In3GaAl3N7 (R3m)
functional: HSE06
calculated largest spacing between adjacent energy levels near the Fermi level: 1.615 eV
calculated E_LUMO − E_HOMO: 1.615 eV

tetragonal Co₂WSi₃ (P4̄m2, #115), neutral missing W atom (v_W), vs. pure elements, 24 atoms/cell
functional: WC
remark: doubtful: it includes the strain energy of another functional's geometry
formation enthalpy: 2.38 eV